First-principles data

crystal & case & theory & remark & result \\
\hline
H abstraction from CH3CH2OH* forming CH3CHOH* and H* on Ru(0001) functionalized with 2.5 acac per nm² & 1.59 nm² cell, acac: acetylacetonate & harmonic transition-state theory on RPBE//rev-vdW-DF2 & any barrier to entering the layer is left out & log10 of the unblocked reaction probability per gas-surface encounter at 300 °C (no blocking by the layer) -14.5 \\
the reaction Si2H6* → SiH3SiH2* + H* on Rh(111) precovered with 11.9 F per nm² & 1.01 nm² cell & harmonic transition-state theory on optB88-vdW//rev-vdW-DF2 & the same calculation in rev-vdW-DF2 missed its lab check on clean surfaces' barriers; the saddle has no imaginary mode on a rigid slab; may be too fast, as any rise to the separated fragments isn't counted; a reactant or product has no intact minimum & log10 of the unblocked reaction probability per gas-surface encounter at 300 °C (no blocking by the layer) 0.0 \\
decomposition of surface-bound CH3CH(CH3)OH to surface-bound CH3CH(CH3)O and H on Mo(110) with 2.7 coadsorbed CH2CHCH2 per nm² & 1.12 nm² of surface per periodic cell & harmonic transition-state theory on rev-vdW-DF2 & this method missed its lab check on clean surfaces' barriers; the barrier may be too high, as the path starts above the reactants' lowest state; any barrier to entering the layer is left out; may be too fast, as any rise to the separated fragments isn't counted & log10 of the unblocked reaction probability per gas-surface encounter at 300 °C (no blocking by the layer) -1.1 \\
reaction Ir(EtCp)(cod)* → Ir(cyclo[CH2CH2CHCHCH2CHCHCH])(EtCp)* + H* on Ir(100) & cod: 1,5-cyclooctadiene & harmonic transition-state theory on RPBE//rev-vdW-DF2 & - & log10 of the reactive sticking probability at 300 °C -12.2 \\
reaction Ti(N(CH3)2)2Cl2* → Ti(N(CH3)2)2Cl* + Cl* on Al-terminated Al3Ti(110) precovered with 17.1 H per nm² & 1.4 nm² of surface per periodic cell & harmonic transition-state theory on RPBE//rev-vdW-DF2 & the barrier may be far too high, as the path may not begin at the reactant's lowest pose; the layer rearranges into a higher form than its reference, and a lower one may exist; the search may have missed a lower arrangement of the layer; any barrier to entering the layer is left out; may be too fast, as any rise to the separated fragments isn't counted & log10 of the unblocked reaction probability per gas-surface encounter at 300 °C (no blocking by the layer) -12.0 \\
reaction Co(tmeda)Cl2* → Co(tmeda)Cl* + Cl* on Si-terminated CoSi2(111) precovered with 6.1 I per nm² & 1.49 nm² cell, tmeda: tetramethylethylenediamine & harmonic transition-state theory on r2SCAN+rVV10//rev-vdW-DF2 & the same calculation in rev-vdW-DF2 missed its lab check on clean surfaces' barriers; the layer rearranges into a higher form than its reference, and a lower one may exist; the search may have missed a lower arrangement of the layer; any barrier to entering the layer is left out; no saddle, and the path may rise further; may be too fast, as any rise to the separated fragments isn't counted & log10 of the unblocked reaction probability per gas-surface encounter at 300 °C (no blocking by the layer) -7.6 \\
reaction Ni(CH2CHCH2)(Cp)* → Ni(cyclo[CCHCHCHCH])(CH2CHCH2)* + H* on Ni/Si-terminated NiSi(111) precovered with 4.3 I per nm² & 1.16 nm² of surface per periodic cell & harmonic transition-state theory on optB88-vdW//rev-vdW-DF2 & the same calculation in rev-vdW-DF2 missed its lab check on clean surfaces' barriers; the barrier may be too high, as the path starts above the reactants' lowest state; the layer rearranges into a higher form than its reference, and a lower one may exist; any barrier to entering the layer is left out; may be too fast, as any rise to the separated fragments isn't counted & log10 of the unblocked reaction probability per gas-surface encounter at 300 °C (no blocking by the layer) -3.8 \\
reaction SiH3N(CH3)2* → SiH2N(CH3)2* + H* on Si-terminated IrSi(011) (axes b < a < c) precovered with 3.8 N(CH3)2 per nm² & 1.57 nm² of surface per periodic cell & harmonic transition-state theory on RPBE//rev-vdW-DF2 & the layer rearranges into a higher form than its reference, and a lower one may exist; any barrier to entering the layer is left out; may be too fast, as any rise to the separated fragments isn't counted & log10 of the unblocked reaction probability per gas-surface encounter at 300 °C (no blocking by the layer) -24.2 \\
SiCl3OH* → SiCl2OH* + Cl* on O-precovered, Si-terminated Mo3Si(110) (11.8 O/nm²) & 1.35 nm² of surface per periodic cell & harmonic transition-state theory on r2SCAN+rVV10//rev-vdW-DF2 & the same calculation in rev-vdW-DF2 missed its lab check on clean surfaces' barriers; the layer has a lower arrangement that the search missed; the surface itself rearranges & log10 of the unblocked reaction probability per gas-surface encounter at 300 °C (no blocking by the layer) -7.9 \\